DFT results

| Crystal | System | Method | Remark | ¹⁷O a_iso [MHz] | Oxygen-17 principal hyperfine parameter A of smallest magnitude [MHz] | Intermediate-magnitude principal value of the ¹⁷O hyperfine tensor [MHz] | Largest-magnitude ¹⁷O A-tensor principal component [MHz] |
|---|---|---|---|---|---|---|---|
| amorphous InGaZnO4 | O atom (neighbours Ga at 1.84 Å (which has 4 O), Ga at 1.97 Å (5 O), In at 2.28 Å (5 O), In at 2.45 Å (6 O); 2.19 Å from the defect) at an O vacancy (charge +1; the missing O was bonded to 1 In, 1 Ga and 1 Zn; nearest metals In at 1.9 Å, Zn at 2.1 Å, Ga at 2.3 Å, In at 3.0 Å and In at 3.4 Å) | HSE06 on r2SCAN geometries | not checked against measurements; a learned potential made the glass; it may ionize in a larger cell; this form is never the stable one in HSE06 | -123 | -110 | -110 | -150 |
| a-In-Ga-O (cation ratio In:Ga = 1:5) | O atom (neighbours Ga at 1.87 Å (which has 4 O), Ga at 2.00 Å (4 O), In at 2.32 Å (6 O), In at 2.39 Å (5 O); 2.94 Å from the defect) at an O vacancy (charge +1; the missing O was bonded to 1 In and 2 Ga; nearest metals In at 2.0 Å, Ga at 2.0 Å, Ga at 3.1 Å, Ga at 3.1 Å and Ga at 3.5 Å) | DFT-r2SCAN | not checked against measurements; a learned potential made the glass; this form is never the stable one in HSE06 | -95.0 | -83.0 | -84.0 | -117 |
| amorphous Ga2O3 (a-Ga2O3) | O atom (neighbours Ga at 1.82 Å (which has 4 O), Ga at 1.85 Å (3 O), Ga at 2.18 Å (5 O); 2.17 Å from the defect) at an O vacancy holding one H (charge 0; as H on metal; the missing O was bonded to 3 Ga; nearest metals Ga at 2.2 Å, Ga at 2.4 Å, Ga at 2.6 Å, Ga at 3.1 Å and Ga at 3.3 Å) | LAK on r2SCAN geometries | not checked against measurements; a learned potential made the glass; this form is never the stable one in HSE06 | -49.4 | -38.4 | -39.5 | -70.2 |
| amorphous In-Ga-Zn-O (In:Ga:Zn = 1:3:6) | O atom (neighbours Ga at 1.89 Å (which has 4 O), Zn at 1.96 Å (4 O), Zn at 2.00 Å (4 O), Zn at 2.14 Å (4 O); 2.67 Å from the defect) at an O vacancy (charge +1; the missing O was bonded to 4 Zn; nearest metals Zn at 1.9 Å, Zn at 2.0 Å, Zn at 2.3 Å, Zn at 2.5 Å and Zn at 2.6 Å) | HSE06 on r2SCAN geometries | not checked against measurements; a learned potential made the glass; it may ionize in a larger cell; this form is never the stable one in HSE06 | -61.9 | -56.1 | -56.6 | -73.1 |
| amorphous In-Zn oxide (In:Zn = 1:1) | O atom (neighbours Zn at 1.98 Å (which has 4 O), In at 2.10 Å (6 O), In at 2.13 Å (6 O), In at 2.51 Å (6 O); H at 2.16 Å; 2.16 Å from the defect) at interstitial H (charge 0; as H on metal; nearest metals Zn at 1.7 Å, In at 2.2 Å, Zn at 2.3 Å, In at 2.6 Å and Zn at 2.9 Å) | HSE06 on r2SCAN geometries | a learned potential made the glass; the structure isn't a minimum in HSE06; this form is never the stable one in HSE06 | -26.9 | -2.1 | -2.2 | -76.4 |
| amorphous Ga-Zn oxide (Ga:Zn = 1:1) | O atom (neighbours Ga at 1.85 Å (which has 4 O), Zn at 1.94 Å (3 O), Zn at 2.02 Å (4 O), Zn at 2.09 Å (3 O); 2.77 Å from the defect) at an O vacancy (charge +1; the missing O was bonded to 4 Zn; nearest metals Zn at 1.9 Å, Zn at 1.9 Å, Zn at 2.1 Å, Zn at 2.8 Å and Ga at 3.3 Å) | LAK on r2SCAN geometries | not checked against measurements; a learned potential made the glass; this form is never the stable one in HSE06 | -76.0 | -65.0 | -65.0 | -99.0 |
| amorphous In-Ga-Zn oxide (In:Ga:Zn = 2:1:1) | O atom (neighbours Zn at 1.97 Å (which has 4 O), In at 2.02 Å (4 O), In at 2.23 Å (6 O), In at 2.48 Å (6 O); 2.42 Å from the defect) at an O vacancy (charge +1; the missing O was bonded to 2 In and 2 Zn; nearest metals Zn at 1.8 Å, Zn at 1.9 Å, In at 2.0 Å, In at 2.4 Å and Ga at 3.7 Å) | LAK on r2SCAN geometries | not checked against measurements; a learned potential made the glass; it may ionize in a larger cell; this form is never the stable one in HSE06 | -50.4 | -41.7 | -42.4 | -67.2 |
| amorphous In2O3 (a-In2O3) | O atom (neighbours In at 2.04 Å (which has 3 O), In at 2.10 Å (5 O), In at 2.27 Å (5 O); 3.08 Å from the defect) at an O vacancy (charge +1; the missing O was bonded to 4 In; nearest metals In at 1.9 Å, In at 2.2 Å, In at 2.2 Å, In at 2.7 Å and In at 4.0 Å) | HSE06 on r2SCAN geometries | not checked against measurements; a learned potential made the glass; it may ionize in a larger cell; this form is never the stable one in HSE06 | -39.7 | -29.2 | -29.6 | -60.3 |